First-principles data

VSi5C6 (P-4m2, tetragonal), at 7.5 GPa; PW91; density of states within about 0.4 eV of the Fermi level 0.191 states/eV per atom
RuRh (Pm-3m, cubic); LDA; magnetic moment 0.00 μB/atom